{"formula": "InAl4N5", "sg": "Imm2", "case": "neutral N vacancy (next to 2 Al and 2 In), 50-atom cell, from the pure elements", "xc": "HSE06", "remark": "doubtful: it includes the strain energy of another functional's geometry", "formation energy [eV]": 3.24}
{"formula": "Nb8V2Mo", "case": "slab cut parallel to the (100) plane, ca. 8 Å thick, in the ordered crystal's own setting, outermost V sites occupied by W", "xc": "LDA", "remark": "doubtful", "density of states N(E) averaged over approximately E_F ± 0.2 eV [states/eV per atom]": 0.983}
{"formula": "Hg2Mo2Ni3Ir", "sg": "I4mm", "xc": "RPA@r2SCAN", "mixing energy relative to HgMoIr2 and HgMoNi2 in the P4/mmm structure [meV per atom]": -3.776}
{"formula": "K2MgH3F (010) surface", "sg": "Immm", "case": "10.1 Å thin film", "xc": "HSE06", "valence band maximum below the vacuum level [eV]": 4.17}
{"formula": "CaCr2B6", "sg": "Immm", "case": "chromium-site molybdenum (Mo_Cr), 1 out of 6", "xc": "r2SCAN", "density of states N(E) averaged over approximately E_F ± 0.4 eV [states/eV per atom]": 0.393}
{"formula": "Sc5S2 (001) surface", "sg": "C2/c", "case": "12.4 Å thin film", "xc": "r2SCAN", "density of states N(E) averaged over approximately E_F ± 0.2 eV [states/eV per atom]": 1.092}
{"formula": "Cr3Ru (110) surface", "sg": "P4/mmm", "case": "8.0 Å thin film", "xc": "PBEsol", "remark": "doubtful", "density of states N(E) averaged over approximately E_F ± 0.2 eV [states/eV per atom]": 1.212, "spin polarization near the Fermi level [%]": 19.20, "maximum atom-resolved spin moment [Bohr magnetons]": 1.225}
{"formula": "ScAg2Sb", "sg": "P4/mmm", "case": "scandium-site niobium (Nb_Sc), 1 out of 8", "xc": "r2SCAN-L", "remark": "doubtful: it includes the strain energy of another functional's geometry", "energy of substitution [eV]": 2.12}
{"formula": "BaCuBSe3", "sg": "C2/m", "xc": "rev-vdW-DF2", "calculated E_g [eV]": 0.61}
{"formula": "ThCr2Si2-type SrRh2As2 (101) surface", "case": "11.4 Å thin film", "xc": "r2SCAN", "density of states N(E) averaged over approximately E_F ± 0.2 eV [states/eV per atom]": 0.400}
{"formula": "Zn3AsBr2I", "sg": "Pm", "xc": "PBEsol", "a-axis lattice constant [Å]": 6.646, "unit-cell edge length b [Å]": 4.130, "unit-cell edge length c [Å]": 7.273}
{"formula": "lutetium(III) telluride", "sg": "R-3", "case": "neutral copper interstitial (Cu_i), 30 atoms per supercell", "xc": "r2SCAN+rVV10", "remark": "doubtful", "total spin magnetic moment of the cell [Bohr magnetons]": 0.000, "maximum atom-resolved spin moment [Bohr magnetons]": 0.000}